First-principles data

compound & case & functional & remark & log10 of the net turnover frequency in s⁻¹ at 150 °C, neglecting competing reactions & log10 of the net turnover frequency in s⁻¹ at 250 °C, neglecting competing reactions & log10 of the net turnover frequency in s⁻¹ at 350 °C, neglecting competing reactions \\
\hline
OH-terminated amorphous SiO₂ (4.1 OH nm⁻²) & reaction [C2F3O2]* + Ru(tmm)(CO)3 → [C2F3O2]Ru(tmm)(CO)2* + CO (Ru(tmm)(CO)3 = tricarbonyl(trimethylenemethane)ruthenium) at a full inhibitor layer of CF3COOH (bound by CF3COOH + OH* → C2O2F3* + H2O; 3.4 per nm²), less one molecule per cell,, 1.45 nm² cell, gas at 10 Pa & transition-state theory on ωB97M-V//r²SCAN+rVV10 & not checked against measurements; an unconfirmed saddle; one patch of a glass that a learned potential made; the slab has a lower form; with estimated vibrations & -13.2 & -11.0 & -9.5 \\